quartz (O$_{2}$Si) (P3$_{2}$21), nitrogen–lithium defect pair (N$_\text{O}$–Li$_\text{i}$), net spin 1 μB at charge -1 and 0 μB at charge -2, in a metastable form at charge -2
functional: HISS
remark: one charge is never the lowest (negative U); a lower electronic state was found; the pair isn't bound at some charges; such values missed their lab check
relaxation energy (charge -1, from the geometry of charge -2): 2.48 eV
Huang Rhys factor (charge -1, from the geometry of charge -2): 81
effective phonon energy (charge -1, along the -1/-2 configuration coordinate): 28 meV
relaxation energy (charge -2, from the geometry of charge -1): 2.27 eV
Huang Rhys factor (charge -2, from the geometry of charge -1): 47
effective phonon energy (charge -2, along the -1/-2 configuration coordinate): 43 meV